1. Fe₅Ni (#2): r²SCAN B0 185 GPa